Computed values

| crystal | case | theory | remark | result |
|---|---|---|---|---|
| Ge4As2Te7 (0001)/MgSc2S4 (110) heterointerface | - | r²SCAN+rVV10 with HSE06 band edges | - | valence-band edge of Ge4As2Te7 above that of MgSc2S4 1.43 eV; conduction-band edge of Ge4As2Te7 above that of MgSc2S4 -1.01 eV |
| R-3m PdCoO2(0001) on Cm B4C(010) | - | r²SCAN+rVV10 | this method failed a lab check: work of separation | ideal work of separation 4.87 J/m^2 |
| ZrTe3 on InGaAs2(001) | - | DFT (r2SCAN) | - | interfacial energy per unit area (γ_int) 0.39 J/m^2 |
| Fm-3m MgO(100) on P63/m LaBr3(10-11) | - | r²SCAN+rVV10 with HSE06 band edges | - | valence-band edge of MgO above that of LaBr3 1.49 eV; conduction-band edge of MgO above that of LaBr3 3.78 eV |
| C49-TiSi2(021)/Si(110) interface with Ga substituted for Si | 1.19·10¹⁴ at./cm² | hybrid DFT (HSE06) | an idealized interface; the same calculation in r2SCAN failed its lab check | Schottky barrier height for electrons, φBn 0.69 eV; p-type Schottky barrier height 0.46 eV |
| Li3TaO4 (001)/LaCuO2 (01-12) heterointerface | - | r²SCAN+rVV10 with HSE06 band edges | - | valence-band edge of Li3TaO4 above that of LaCuO2 -1.36 eV; conduction-band edge of Li3TaO4 above that of LaCuO2 0.98 eV |
| LaTe (100) deposited on Ga2Se3 (010) | - | r²SCAN+rVV10 with HSE06 band edges | this method failed a lab check: a barrier's change between two metals on one substrate | Schottky barrier Φn 0.49 eV; Schottky barrier Φp 1.57 eV |
| ZrN/ZnO (0001) | - | DFT (r2SCAN) | - | interfacial energy per unit area (γ_int) -2.63 J/m^2 |
| crystalline Ta3Ti on amorphous Al2O3 with 4.5 O/nm² between them | - | r²SCAN with HSE06 band edges | a learned potential made the glass; doubtful | Schottky barrier Φp 4.391 eV |
| BaZrO3/SrZrO3 on BaZrO3(001) | - | a dielectric-dependent hybrid + spin-orbit coupling | this method failed a lab check: barrier for electrons | conduction-band edge of SrZrO3 above that of BaZrO3 0.424 eV |
| TiAl/CdTe (001) | - | r²SCAN with HSE06 band edges | this method failed a lab check: a barrier's change between two contacts on one III–V crystal; this method failed a lab check: a barrier's change between two nitrides or other such compounds on Si or Ge | Schottky barrier Φn 0.46 eV; Schottky barrier Φp 0.78 eV |
| SrY2O4 (001)/MgSb2O6 (001) heterointerface | - | r²SCAN+rVV10 with HSE06 band edges | - | valence-band edge of SrY2O4 above that of MgSb2O6 0.31 eV; conduction-band edge of SrY2O4 above that of MgSb2O6 2.34 eV |
| Hf2Ge (211) deposited on BaNiO3 (11-20) | - | r²SCAN+rVV10 | - | shortest nearest-neighbour distance across the interface 1.85 Å; dipole potential step across the interface -0.06 eV |
| interfacial Ge impurity occupying the Al, Ga or In site in the In0.5Al0.5P-on-In0.5Ga0.5P(001) heterostructure | 0.78·10¹⁴ at./cm² | DFT (r2SCAN) | - | ΔE_seg (In0.5Ga0.5P bulk → interface) 0.01 eV; ΔE_seg (In0.5Al0.5P bulk → interface) 0.00 eV |
| Ir (111)/Ca-terminated CaSnO3 (010) (orthorhombic perovskite type) interface | - | r²SCAN+rVV10 | this method failed a lab check: a work of adhesion's change between two substrates | ideal work of separation 1.19 J/m^2; Wad (capped at 2γ_metal) 1.19 J/m^2; contact angle θ 126 ° |
| TiPtSn (110) deposited on Te (10-10) | - | r²SCAN+rVV10 | - | ideal work of separation 1.54 J/m^2; shortest nearest-neighbour distance across the interface 2.68 Å; dipole potential step across the interface -0.08 eV |
| NiAl (110)/ZrO2 (100) (polar orthorhombic hafnia structure) interface | - | r²SCAN+rVV10 with HSE06 band edges | - | Schottky barrier Φn 1.27 eV |
| amorphous SiO2/largely crystalline HfO2 with an oxide layer of 75% Ta and 25% Zr | - | DFT (r2SCAN) | a learned potential made the glass | threshold voltage shift ΔVth -0.092 V; extra thickness 3.145 Å; formation energy per cation from the crystalline oxide 0.218 eV |
| HfTe5 (010) deposited on trigonal La2O3 (01-11) | - | r²SCAN+rVV10 with HSE06 band edges | this method failed a lab check: a barrier's change between two metals on one substrate | Schottky barrier Φn 3.63 eV; Schottky barrier Φp 1.65 eV |
| CuAl (001) deposited on MgSiAs2 (001) | - | r²SCAN+rVV10 | this method failed a lab check: work of separation | ideal work of separation 1.93 J/m^2 |
| NiSi2 (111) deposited on Ba3As14 (010) | - | r²SCAN+rVV10 | - | shortest nearest-neighbour distance across the interface 2.36 Å; dipole potential step across the interface 0.13 eV |
| ZnO (10-10) deposited on HfO2 (001) (Pbca) | - | r²SCAN+rVV10 | - | ideal work of separation 1.57 J/m^2; shortest nearest-neighbour distance across the interface 1.94 Å; dipole potential step across the interface -0.52 eV |
| PdTe/3C-SiC (001) | - | DFT (r2SCAN) | - | interfacial energy per unit area (γ_int) 1.25 J/m^2 |
| monolayer HfSe3 stacked on monolayer HfSe2 | - | r²SCAN+rVV10 with HSE06 band edges | - | conduction-band edge of HfSe3 above that of HfSe2 0.115 eV |